CuV(PO4)2 in P-1; HSE06; strength of the strongest infrared line in HSE06 2962 km/mol per formula unit; strength per volume of all the infrared lines in HSE06 105.84 km/mol per Å³; share of the strongest infrared line in the strength of all, in HSE06 21 %; highest vibration at Γ, without the longitudinal shift, in HSE06 1207 cm⁻¹